Computed values

When Co₄Ni₅Pt [Amm2] (applied [100]–[001] shear of +3.6%) is calculated with r²SCAN, the calculated band gap is 0.0 eV.
When Hg2Zn4S2Te3Se [Cm] is calculated with r²SCAN (remark: doubtful: the gap is so narrow that the bands may be crossed or inverted), the calculated band gap is 0.1 eV.
When La₈P₄Se₂S [C2/m] is calculated with PBEsol, the calculated band gap is 0.0 eV.
When ordered Sc₀.₇₅Al₀.₂₅N [P2/m] (biaxial ε_∥ = +1.5%, (100) plane) is calculated with HSE06, the calculated band gap is 1.2 eV.
When Hg₃Cd₅S₇Se [P3m1] (at the lattice parameters of Hg₃Zn₅S₇Se) is calculated with PBEsol, the calculated band gap is 0.2 eV.
When FeGa₃ [P4₂/mnm] (-1.5% strain applied along the [100] axis) is calculated with HSE06, the calculated band gap is 1.0 eV.
When Sn₂ZrS₄Te₂ [P-3m1] (-2.25% axial strain along [11-20] at fixed cross-section) is calculated with HSE06, the calculated band gap is 0.0 eV.
When Na3AsS4 [I-43m] is calculated with LDA, the calculated band gap is 1.1 eV.